{"compound": "GaInSe2", "system": "Pb at the In position (Pb_In) in a sheet, 1 in 9", "method": "GGA-PBEsol", "remark": "doubtful", "total magnetic moment per cell [μ_B]": 0.500, "maximum site-projected spin moment [μ_B]": 0.074}
{"compound": "AlGaIn2O6", "space_group": "R3", "system": "Hg at the Al position (Hg_Al), 1 in 4", "method": "GGA-PBE", "total magnetic moment per cell [μ_B]": 1, "maximum site-projected spin moment [μ_B]": 0.121}
{"compound": "Ti2PbBaO6", "space_group": "I4mm", "system": "Cu at the Pb position (Cu_Pb), 1 in 4", "method": "GGA-PBEsol", "total magnetic moment per cell [μ_B]": 0.997, "maximum site-projected spin moment [μ_B]": 0.524}
{"compound": "HfVO4", "space_group": "Cmmm", "system": "Ta substituting for Hf, 1 in 4", "method": "GGA-PBE", "total magnetic moment per cell [μ_B]": 5, "maximum site-projected spin moment [μ_B]": 1.232}
{"compound": "KMgP", "space_group": "Cmme", "system": "neutral H interstitial, under -4.5% of biaxial strain in the (110) plane (on the ordered crystal's own axes), 24-atom cell", "method": "GGA-PBEsol", "remark": "doubtful", "total magnetic moment per cell [μ_B]": 1}
{"compound": "Ti2Cl3Br3", "system": "Ru substituting for Ti in a sheet, 1 in 8", "method": "RPBE", "total magnetic moment per cell [μ_B]": 6, "maximum site-projected spin moment [μ_B]": 0.780}
{"compound": "GaAlAs2", "space_group": "P3m1", "system": "Pb substituting for Al (site 3 of 3), 1 in 12", "method": "GGA-PBEsol", "remark": "doubtful: the moment doesn't fit the electron count, so bands are partly filled on this k-mesh", "total magnetic moment per cell [μ_B]": 0.556, "maximum site-projected spin moment [μ_B]": 0.068}
{"compound": "Sb3GaSe4Te2", "system": "Br at the Se position (Br_Se) (site 1 of 4) in a sheet, 1 in 8", "method": "GGA-PBE", "remark": "doubtful", "total magnetic moment per cell [μ_B]": 0.092, "maximum site-projected spin moment [μ_B]": 0.013}